Calculated properties

Formula; Space group; Method; Remark; Energy of mixing from GdCo5 and GdNi5 in the P6/mmm structure [meV/atom]
GdCo3Ni2; P6/mmm; r2SCAN meta-GGA; doubtful: it includes the strain energy of another functional's geometry; 17.65